First-principles data

Cs₂AgBiIBr₅ (I4mm, no. 107) | DFT-PBE | hole conductivity effective mass (directional harmonic mean) 0.389 mₑ